Calculated properties

When a Zn atom (bonded to 4 O; 3.06 Å from the defect) at interstitial H (charge -1; as H on metal; nearest metals In at 1.8 Å, In at 2.8 Å, Zn at 3.1 Å, Ga at 3.1 Å and Zn at 3.3 Å) in a-InGaZnO4 obtained at a quenching rate of 270 K ps⁻¹ is calculated with HSE06 on r2SCAN geometries (remark: such values missed their lab check; a learned potential made the glass; usually not the lowest form at this charge), the ⁶⁷Zn quadrupolar coupling constant C_Q is 41.0 MHz. When a Zn atom (bonded to 4 O; 3.23 Å from the defect) at an O vacancy (charge 0; the missing O was bonded to 2 In and 1 Ga; nearest metals Ga at 1.5 Å, In at 1.8 Å, Zn at 3.2 Å, In at 3.3 Å and Zn at 3.4 Å) in amorphous In-Ga-Zn-O (In:Ga:Zn = 5:1:6) is calculated with DFT (r2SCAN) (remark: such values missed their lab check; a learned potential made the glass; includes a lasting rearrangement of the glass), the ⁶⁷Zn quadrupolar coupling constant C_Q is 27.0 MHz and the electric-field-gradient (EFG) asymmetry η is 0.67. We ran HSE06 on r2SCAN geometries on a Zn atom (bonded to 4 O; to 5 O without the defect; 2.53 Å from the defect) at an O vacancy (charge 0; the missing O was bonded to 2 In, 1 Ga and 1 Zn; nearest metals In at 1.8 Å, In at 1.9 Å, Ga at 2.2 Å, Zn at 2.5 Å and Ga at 3.6 Å) in amorphous In-Ga-Zn-O (In:Ga:Zn = 1:3:2) (remark: such values missed their lab check; a learned potential made the glass) and found that its ⁶⁷Zn quadrupolar coupling constant C_Q is 18.1 MHz. We ran LAK on r2SCAN geometries on a Zn atom (bonded to 5 O; to 4 O without the defect; 3.77 Å from the defect) at interstitial H (charge -1; as H on metal; nearest metals Ga at 1.5 Å, Ga at 2.3 Å, Zn at 2.5 Å, Zn at 3.0 Å and Ga at 3.1 Å) in amorphous In-Ga-Zn oxide (In:Ga:Zn = 1:1:4) (remark: such values missed their lab check; a learned potential made the glass; usually not the lowest form at this charge) and found that its ⁶⁷Zn quadrupolar coupling constant C_Q is 16.6 MHz.